compound & symmetry & theory & remark & formation energy referenced to the R3m phases of Pb2Sn2SeTe3 and Pb2Sn2SeS3 [meV/atom] \\
\hline
Pb2SSeSn2Te2 & #6 & r2SCAN & doubtful: it includes the strain energy of another functional's geometry & 22.13 \\